Calculated properties

Crystal, Symmetry, System, Method, E_vac − EF [eV]
Au3Ag7, "C2/m, #12", "(100) surface plane, film 14.4 angstroms in thickness", r²SCAN+SOC, 4.4
Ca3Mg4Y2, -, "(0001) thin film, thickness t ≈ 10 Å (ordered-cell indices), Na substitution at the outermost Ca sites", DFT-PBEsol, 2.8
Mg3RhCu2In3, -, "(10-10) thin film, thickness t ≈ 13 Å (ordered-cell indices), Hg substitution at the outermost In sites", vdW-DF3-opt2, 4.3
V2WSi6, "C222, #21", "(001) surface plane, film 12.7 angstroms in thickness", r²SCAN+rVV10, 4.2
Pt2Cu, "I4/mmm, #139", "(001) surface plane, film 5.6 angstroms in thickness", LDA+SOC, 6.0
WRu3, I4/mmm, "(100) surface, 3.8 Å film", DFT-r2SCAN, 4.6
PdAuSb2, -, "(10-10) thin film, t ≈ 15 Å, outermost Sb atoms replaced with As", TASK, 4.7
Mg2NiAg, "Fm-3m, #225", "(110) surface plane, film 6.7 angstroms in thickness", DFT-HSE06, 4.0
Ta3MoSi2, "Fmm2, #42", "(110) surface plane, film 8.7 angstroms in thickness", DFT-PBEsol, 4.1
V3W6Cr2, "C2/m, #12", "(110) surface plane, film 8.5 angstroms in thickness", DFT-r2SCAN, 4.6
Mg2PdAu8, "C2/m, #12", "(001) surface plane, film 18.6 angstroms in thickness", DFT-r2SCAN, 4.7
HfTa4Nb5, "P4/mmm, #123", "(101) surface plane, film 6.4 angstroms in thickness", DFT-HSE06, 3.8